First-principles data

With DFT-r2SCAN, we obtain for Gd on C's site in 3C-SiC (F-43m) (charge +3, Gd relaxed off the site) a Gd–Si distance for the 2 nearest Si atoms among the neighbors of Gd and of its initial site of 2.43 Å, a longitudinal force constant between Gd and each of the 2 nearest Si atoms neighboring it or its starting site of 14.9 eV/Å², a Gd–C distance for the 4 nearest C atoms among the neighbors of Gd and of its initial site of 2.54 Å, a longitudinal force constant between Gd and each of the 4 nearest C atoms neighboring it or its starting site of 3.3 eV/Å², a Gd–Si distance (3rd to 4th nearest Si among the neighbors of Gd and of its initial site) of 2.79 Å and a k_stretch(Gd–Si) for the 3rd–4th closest Si to Gd among those adjacent to it or to its initial site of 6.5 eV/Å².